Simulation summary

According to DFT (r2SCAN), B₂GeSnZr₄ [P6̄m2, No. 187] has an electronic density of states near the Fermi level (within about 0.2 eV) of 0.289 states/eV per atom.